| crystal | space group | system | functional | remark | result |
|---|---|---|---|---|---|
| NbTiIr<sub>6</sub> | P-6m2 | - | LDA | - | density of states within about 0.2 eV of the Fermi energy 0.579 states/eV per atom |
| MgLa<sub>3</sub>Fe | Pm-3m | - | WC | - | cell volume per atom 29 A^3/atom |
| C<sub>7</sub>H<sub>5</sub>I<sub>2</sub>NO<sub>2</sub> | P-1 | - | rVV10 | - | lowest zone-centre optic mode frequency (negative when imaginary) 34.75 1/cm |
| Zn<sub>4</sub>Be<sub>3</sub>Se<sub>3</sub>Te<sub>4</sub> | R3m | - | r²SCAN | - | computed E<sub>g</sub> (direct) 1.367 eV |
| In2GaBNP3 | P1 | - | SevenNet-0+D3(BJ) (machine-learned potential) | - | cell volume per atom 17 A^3/atom |
| La2Sn2O7 | Fd-3m | -2% uniaxial strain along [001] | r²SCAN | - | m<sub>e</sub>* 0.36 m₀ |
| Cs2Ca2H2Cl3F | Cmme | - | TM | doubtful: it includes the strain energy of another functional's geometry | formation enthalpy -1.9 eV atom⁻¹ |
| Mg<sub>6</sub>SnSiNF | F-43m | uniaxial strain ∥ [111]: -0.8% | r²SCAN | - | strain energy per atom 0.386 meV/atom; uniaxial tensile stress (negative in compression) -0.952 GPa |
| RuCuPtAl | F-43m | - | SOGGA | - | Fermi velocity averaged over the Fermi surface 2.582 10⁵ m/s; spin polarization near the Fermi level -12.71 % |
| Ca<sub>3</sub>MgGe<sub>4</sub>O<sub>12</sub> | Pm | - | r²SCAN | doubtful: it includes the strain energy of another functional's geometry | formation enthalpy -2.4 eV atom⁻¹ |
| Cd<sub>3</sub>In<sub>2</sub>Al | Cmmm | (001) in-plane biaxial strain of -3.6% | PET-MAD-S 1.6 (machine-learned potential) | - | strain energy per atom 7.758 meV/atom; mean biaxial stress (tension positive) -1.438 GPa |
| cubic PbVO<sub>3</sub> | Pm-3m | - | PBEsol+DMFT | - | largest screened d-shell local moment in the paramagnetic phase 0.421 Bohr magnetons; max. instantaneous d moment 1.586 Bohr magnetons; QP mass enhancement 1.636 |